Crystal	Symmetry	Functional	Remark	Formation energy [eV/atom]
Au2PtBa3As3	R32	r2SCAN+rVV10	doubtful: it includes the strain energy of another functional's geometry	-1.11
NiLaSc2	P4mm	vdW-DF-cx	-	-0.09
Ti2IrAl3	R-3m	TM	-	-0.62
HfAs2O6F2	P-3m1	rVV10	-	-2.10
Bi4Mg4Rb2KCs	I4mm	PET-OMat-S (machine-learned potential)	-	-0.45
Zn3La2Sc	P4/mmm	hybrid DFT (HSE06)	-	-0.32
InCu2Ta2	I4/mmm	vdW-DF-cx	doubtful: it includes the strain energy of another functional's geometry	0.18
ScCuTe2	R3m	TPSS	doubtful: it includes the strain energy of another functional's geometry	-0.54
K2ZrO3	Cmmm	MACE-MPA-0 (machine-learned potential)	-	-2.37
Pd9AlSn2	P-3m1	hybrid DFT (HSE06)	-	-0.70
ScB4N5	I-4m2	RPA@r2SCAN	-	-0.93
PdSr2	I4/mmm	hybrid DFT (HSE06)	-	-0.45
AuAgY2Ba2Se2Te4	Amm2	r2SCAN+D3(BJ)-ATM	doubtful: it includes the strain energy of another functional's geometry	-1.59
Cr2VSiC4	P3m1	DFT (r2SCAN)	-	0.19
Sc3Ge	Pm-3m	mBEEF	-	-0.35
PdCuAs	F-43m	RPA@r2SCAN	-	-0.10